Simulation summary

Crystal; Symmetry; System; Method; Remark; Substitution energy E_sub [eV]
Cu17In2; R-3m; Ge substituting for In, 1 in 4; PET-OMat-S (machine-learned potential); -; 0.9
Mn2Co5Ni; I4/mmm; V substituting for Mn, 1 in 8; PBEsol; -; -0.8
tetragonal MgZnSi2P4; I-4, #82; Se_P, on 1 of 16 sublattice sites; BEEF-vdW; doubtful: it includes the strain energy of another functional's geometry; 0.8
triclinic In3Ga5Se4S4; P1, #1; As_S (site 2 of 4), on 1 of 8 sublattice sites; MACE-MPA-0 (machine-learned potential); doubtful: it includes the strain energy of another functional's geometry; 1.4
rhombohedral La8AsTe4S3; R-3m, #166; O_S, on 1 of 6 sublattice sites; r2SCAN; -; 0.0
tetragonal WFePt2; P4/mmm, #123; Hf_W, on 1 of 8 sublattice sites; MS-PBEl; doubtful: it includes the strain energy of another functional's geometry; -1.5
NaAu3TiTe4; P-43m; As substituting for Te, 1 in 16; r2SCAN; -; 0.7
anti-ThCr2Si2-type La2BiO2; -; B_O, on 1 of 10 sublattice sites; HSE06; -; 8.3
monoclinic Hg5Zn2Se2Te5; Cm, #8; Cd_Hg (site 5 of 5), on 1 of 15 sublattice sites; rMS-RPBEl; doubtful: it includes the strain energy of another functional's geometry; -0.4
rhombohedral Bi3Se4; R-3m, #166; Ca_Bi (site 2 of 2), on 1 of 12 sublattice sites; SevenNet-l3i5 (machine-learned potential); doubtful: it includes the strain energy of another functional's geometry; -3.4
Ag3Cu2NiSn2; P-4m2; Co substituting for Ni, 1 in 4; HSE06; doubtful: it includes the strain energy of another functional's geometry; 1.5
tetragonal Ru2Al3; I4/mmm, #139; Li_Al (next to 6 Al and 8 Ru), on 1 of 15 sublattice sites; PBEsol; -; 2.2
tetragonal NbVMo6; P4/mmm, #123; Re_Mo (site 2 of 3), on 1 of 24 sublattice sites; HSE06; -; -0.4
orthorhombic ScPtGaAl; Cmc2_1, #36; Ge_Al, on 1 of 8 sublattice sites; HSE06; doubtful: it includes the strain energy of another functional's geometry; 0.3
orthorhombic K2SiP2; Ibam, #72; Ge_Si, on 1 of 6 sublattice sites; r2SCAN; -; 0.6
tetragonal ordered In0.8Al0.2N; I-4m2, #119; C_N (site 3 of 3), on 1 of 25 sublattice sites; LDA; doubtful: it includes the strain energy of another functional's geometry; 4.6
D019 WIr3; P6_3/mmc, #194; Ni_Ir, on 1 of 18 sublattice sites; HSE06; -; 0.8
beta-Li3TaO4; -; vanadium at the Ta position, on 1 of 4 sublattice sites; HSE06; doubtful: it includes the strain energy of another functional's geometry; 2.0
cubic BaSrPdAg; F-43m, #216; Cd_Ag, on 1 of 8 sublattice sites; HSE06; doubtful: it includes the strain energy of another functional's geometry; 0.2
monoclinic TiMo3S5Se3; Cm, #8; N_Se (site 2 of 3), on 1 of 6 sublattice sites; LDA; doubtful: it includes the strain energy of another functional's geometry; 0.9
monoclinic Zn3PBrI2; Pm, #6; Se_P, on 1 of 4 sublattice sites; MS0; doubtful: it includes the strain energy of another functional's geometry; 0.8
LiAgAl2Se4; I-42m; Hg substituting for Ag, 1 in 5; vdW-DF2; -; 1.5
CoPt3; Pm-3m; Ga substituting for Pt, 1 in 24; PBEsol; -; -1.1
hexagonal GeSb4Te7; -; Mg_Sb (site 1 of 2), on 1 of 16 sublattice sites; HSE06; doubtful: it includes the strain energy of another functional's geometry; -1.4
monoclinic Zr3C2O; C2/m, #12; F_O, on 1 of 6 sublattice sites; r2SCAN; -; 1.2
trigonal HfTi3Al2C2; P3m1, #156; Zr_Ti (site 3 of 3), on 1 of 12 sublattice sites; r2SCAN; -; 0.3
triclinic In5Ga3P5Sb3; P1, #1; Ru_Ga (site 2 of 3), on 1 of 6 sublattice sites; MACE-MPA-0+D3(BJ) (machine-learned potential); -; 1.2
triclinic Sn4GeSi7; P1, #1; Ga_Sn (site 2 of 4), on 1 of 12 sublattice sites; MACE-MPA-0 (machine-learned potential); -; -0.3
CdSnP2 chalcopyrite; -; Mo_Sn, on 1 of 8 sublattice sites; r2SCAN; -; 0.9
cubic Rh7Sn; Fm-3m, #225; Ge_Sn, on 1 of 4 sublattice sites; HSE06; -; -0.2
monoclinic Rh8Pt3; C2/m, #12; Fe_Rh (site 1 of 4), on 1 of 24 sublattice sites; PET-OMat-S (machine-learned potential); -; -0.3
VCo3; Pm-3m; Mo substituting for V, 1 in 8; PBEsol; -; 0.7